DFT results

[r2SCAN on HSE06 geometries] 4H-SiC, nickel-for-silicon substitution, 4H polytype, charge +1, spin 1/2, on the hexagonal site of Si, about Cs symmetry, nucleus: Ni with 4 C at 1.92 to 1.94 Å, part of the defect and with the most spin: local spin population from Voronoi analysis = 0.526 electrons
[r2SCAN+rVV10] α-cristobalite SiO2(101) with a single-silanol density of 4.9 × 10^14 cm⁻², etch step F2(g) → F (near the surface, with no covalent bond to it) + F (on the site's own Si), with none of the surface's bonds parted, where F isn't free, but shares its unpaired electron with O, 2.1 Å away (the first reaction of F2 near the Si-O back bond of (*O)3SiF), 1.63 nm² cell (remark: this method missed its lab check on barriers; a lower path may exist; a spin crossing wasn't calculated; another bond may react more easily; its electronic state is in doubt): E_b,rev = 0.67 eV
[ωB97M-V//ωB97X-D3(BJ)] gaseous Fe(CO)3(NMe3), name: tricarbonyl(trimethylamine)iron (remark: spin-contaminated): proportion of Fe 3d character in the extra electron's orbital in the optimised anion structure = 57 %, proportion of C 2p character in the extra electron's orbital in the optimised anion structure = 22 %, proportion of O 2p character in the extra electron's orbital in the optimised anion structure = 11 %, weight of the relaxed anion's excess-electron orbital outside the span of the occupied free-atom shells = 5 %, r_rms of the extra electron's orbital in the relaxed anion = 1.7 Å
[LAK ΔSCF on r2SCAN geometries] amorphous ternary oxide containing gallium and zinc in a mole ratio of 5 to 1, hydroxyl's O at interstitial H (charge +1) (remark: a learned potential made the glass; some sites include a lasting rearrangement of the glass): site-to-site variation (1σ) in the O 1s core-level shift across 8 sites = 0.33 eV
[r2SCAN+rVV10] monoclinic (P21/c) Hf0.5Zr0.5O2, clamped to the polar phase's (001) plane at +1% biaxial strain, in its own lowest orientation, one quasi-random Hf16Zr16O64 cell: average QTAIM atomic charge of Hf = 2.72 e, average QTAIM atomic charge of Zr = 2.68 e, average QTAIM atomic charge of O = -1.35 e
[r2SCAN+rVV10] Cu2O(100) with 5.6 bridging OH per nm² (a model of copper's native oxide), reaction Ru(EtCp)(dmpd) → C14H19Ru* + H* (by C-H scission; Ru(EtCp)(dmpd) = (2,4-dimethylpentadienyl)(ethylcyclopentadienyl)ruthenium), 1.43 nm² cell (remark: this method missed its lab check on barriers): transition-state energy referenced to the reactants at infinite separation = 0.40 eV
[ωB97M-V//ωB97X-D3(BJ)] gas-phase dissociation Ni(NMe2)2⁻ → Ni(NMe2) + NMe2⁻ (remark: not checked against measurements): E_diss at 0 K = 3.71 eV
[HSE06 ΔSCF] amorphous Al2O3 film on amorphous InGa3Zn2O8, O atom (bonded to 3 Al at 1.75 to 1.96 Å; 2.3 Å from the defect's centre; 5.4 Å into the amorphous Al2O3 from the interface) at an O vacancy (charge +2; 5.2 Å into the amorphous Al2O3 from the interface) in a stack (remark: atoms' shifts narrowly missed their lab check; one small model of the interface; includes this model's interface dipole): O 1s core-level shift with respect to the mean binding energy in the interior of a-InGa3Zn2O8 without the defect = 1.05 eV
[transition-state theory on HSE06-D3(BJ)//r2SCAN+rVV10] amorphous HfO2 with 6.7 OH per nm², reaction O-[C3H9Si]* + Hf(MeCp)2Me(OMe) → O-Hf(MeCp)2(OMe)* + [C3H9Si]Me (Hf(MeCp)2Me(OMe) = methoxo(methyl)bis(methylcyclopentadienyl)hafnium) at a full inhibitor layer of (dimethylamino)trimethylsilane (bound by SiMe3(NMe2) + H* → SiC3H9* + C2H7N; 2.5 per nm²), less one molecule per cell,, 1.19 nm² cell, gas at 10 Pa (remark: not checked against measurements; an unconfirmed saddle; one patch of a glass that a learned potential made; with estimated vibrations): decadic logarithm of the rate coefficient in s⁻¹ for reaction out of the adsorbed state at 250 °C = -21.1
[r2SCAN+rVV10 with HSE06 band edges] cubic In3AlAs4 (space group #215), copper-for-aluminum substitution, an ordered alloy (remark: this method missed its lab check on levels): 0–0 transition energy for hole capture starting from charge state -2 = 0.71 eV, reorganization energy for hole capture by the q = -2 defect = 0.10 eV, mean phonon energy ħω for hole capture at q = -2 = 16 meV, Huang–Rhys factor S (lower bound, hole capture, q = -2) = 6.4, classical energy barrier for hole capture by multiphonon emission at charge -2 = 0.89 eV, FWHM at room temperature of the luminescence from hole capture by a centre of charge -2 = 0.18 eV
[optB88-vdW//rev-vdW-DF2] CF3 adsorbed on the Rh(111) surface (remark: the same calculation in rev-vdW-DF2 missed its lab check): E_f [HF(g)/CH4(g)/H2(g) reference] = 1.96 eV
[rev-vdW-DF2] atomic O adsorbed on bare C54-TiSi2(001), coverage 0.64 per nm² (remark: the thin slab distorts; the surface is metastable, as it has a lower form): shortest interfacial O-Ti bond, adsorbate O to substrate Ti = 1.88 Å
[r2SCAN+rVV10] bare beta-Ga2O3(010), reaction Ga(Me2amd)2* + H(Me2amd)(g) → Ga(Me2amd)3* + H* (on O) (Me2amd = N,N'-dimethylacetamidinate) at a top Ga atom (originally bonded to 3 O), 1.37 nm² cell (remark: not checked against measurements; a state may be metastable; crowded by its periodic images; the surface is metastable, as it has a lower form): ΔE_uptake of the ligand = -1.59 eV
[r2SCAN meta-GGA] low-density a-InGaZnO4 (ρ = 4.75 g/cm³), O atom (bonded to 1 In and 1 Ga; to 2 In and 1 Ga without the defect; 1.73 Å from the defect) at interstitial H (charge -1; as a hydroxyl; nearest metals Zn at 2.5 Å, In at 2.7 Å, In at 2.7 Å, Ga at 2.9 Å and Ga at 3.6 Å) (remark: not checked against measurements; a learned potential made the glass; it may ionize in a larger cell; metals trap two of the electrons, and in HSE06 such forms are almost never as stable as charge +1; without the cell's charged background, about 0.2 eV higher per unit of positive charge; with the core hole its sign may differ): initial-state O 1s core-level binding energy shift relative to the O average in the defect-free film = -0.63 eV, initial-state contribution to the O 1s binding energy shift, referenced to the same atom with no defect present = -0.75 eV
[rev-vdW-DF2] CN adsorbed on Al-terminated Al3Ta(110): net atoms-in-molecules (AIM) charge of the adsorbate = -1.88 e, work-function difference between the surface with and without the adsorbate, one adsorbate per 1.4 nm² = 0.10 eV, maximum harmonic vibrational wavenumber of the adsorbate = 1469 cm^-1
[transition-state theory on r2SCAN-D4//PBE0-D3(BJ)] gas-phase reaction Ru(Me-amd)2(CO)2 + NH3 → Ru(NH2)(Me-amd)(CO)2 + HMe-amd, Me-amd: N,N'-dimethylacetamidinato (remark: not checked against measurements; the saddle lies below the separated products; the reactants first form a complex; the barrier from the reactants' complex may be much higher): log10(k_obs/s⁻¹) under pseudo-first-order conditions, 100 Pa co-reactant, 200 °C = -3.0, log10(k_obs/s⁻¹) under pseudo-first-order conditions, 100 Pa co-reactant, 300 °C = -0.8, log10(k_obs/s⁻¹) under pseudo-first-order conditions, 100 Pa co-reactant, 400 °C = 0.8